Simulation summary

crystal; space group; functional; 300 K intrinsic carrier concentration [cm^-3]; 600 K intrinsic carrier concentration [cm^-3]; 900 K intrinsic carrier concentration [cm^-3]
InTeS; No. 14; HSE06 + spin-orbit coupling; 3.7e+15; 9.5e+17; 7.6e+18